Computed values

formula; space group; method; atomic volume [A^3/atom]
Ti2BiO; Cmcm; r2SCAN meta-GGA; 18
CoNi3Pt2; C2/m; r2SCAN meta-GGA; 12
YSb5O14; P21; r2SCAN meta-GGA; 12
Hf2NbC3; P63mc; r2SCAN meta-GGA; 12